DFT results

CO(ads) layer on TaN(10-11) (ε phase, N-term.), 1.12 nm² cell | optB88-vdW//rev-vdW-DF2 (remark: not checked against measurements; at best metastable in rev-vdW-DF2; lies above a mixture of thinner and denser layers in rev-vdW-DF2) | mean adsorption energy per adsorbate at 11.6 per nm² (negative values mean binding): -1.05 eV | mean adsorption energy per adsorbate at 12.5 per nm² (negative values mean binding): -0.95 eV
bare Cu(111) surface, reaction HfCp(NMe2)3 → Hf(C5H5)(NMe2)2* + NMe2* (HfCp(NMe2)3 = (cyclopentadienyl)tris(dimethylamido)hafnium) at a full inhibitor layer of 3-hexyne (bound by hexyne → C6H9* + ½ H2; 2.7 per nm²), less one molecule per cell,, 1.48 nm² cell, gas at 10 Pa | transition-state theory on optB88-vdW//r2SCAN+rVV10 (remark: not checked against measurements; an unconfirmed saddle; the inhibitors move aside, over an unknown barrier; the product can fall back, so it assumes a further step that takes 1 s; with estimated vibrations) | log10 of the net rate per site in s⁻¹ at 150 °C, ignoring competing reactions: -26.4 | log10 of the net rate per site in s⁻¹ at 250 °C, ignoring competing reactions: -24.7 | log10 of the net rate per site in s⁻¹ at 350 °C, ignoring competing reactions: -23.5
amorphous In-Zn oxide (In:Zn = 1:1), O atom (bonded to 3 In; 3.44 Å from the defect) at an O vacancy (charge +2; the missing O was bonded to 3 In and 1 Zn; nearest metals Zn at 2.1 Å, In at 2.2 Å, In at 2.5 Å, In at 2.7 Å and Zn at 3.4 Å) | LAK on r2SCAN geometries (remark: such values missed their lab check; a learned potential made the glass) | ¹⁷O QCC (C_Q): -2.40 MHz
beta-silicon nitride (P63/m, #176), Nb incorporated on the Si sublattice (NbSi), net spin 0 μB at charge +1 and 1 μB at charge 0 | HSE06 (remark: such barriers missed their lab check, and real ones can be far lower) | Marcus barrier for electron capture in charge state +1: 2.18 eV | classical thermal barrier for hole capture from the 1D configuration-coordinate model, starting charge state 0: 1.27 eV | hole capture barrier from Marcus theory (initial charge state 0): 1.18 eV
reaction MoOCl4* + B* → MoOCl3* + BCl* on the Mo(321) surface | RPBE//rev-vdW-DF2 (remark: this method puts whole depositions too far uphill) | ΔE_r (each adsorbed species calculated separately): -0.94 eV
gaseous GaBr3(PMe3)⁺, doublet, cation of: tribromo(trimethylphosphine)gallium | ωB97X-D3(BJ) | gallium–bromine distance (centre to ligand): 2.258 angstrom | distance between Ga and P: 2.752 angstrom | Br–Ga–Br interatomic angle: 120 ° | smallest Br–Ga–P bond angle: 88 ° | largest bromine–gallium–phosphorus bond angle: 89 °
gas-phase dissociative ionization e⁻ + In(MeCp)Me → In(MeCp) + CH3⁺ + 2 e⁻ | r2SCAN-D4//ωB97X-D3(BJ) (remark: not checked against measurements) | thermochemical threshold E_th(0 K): 10.37 eV
gas-phase dissociative electron attachment e⁻ + Hdmpd → dmpd + H⁻, parent molecule: 2,4-dimethyl-1,3-pentadiene, dmpd: 2,4-dimethylpentadienyl radical | ωB97M-V//ωB97X-D3(BJ) (remark: not checked against measurements) | thermochemical threshold E_th(0 K): 2.80 eV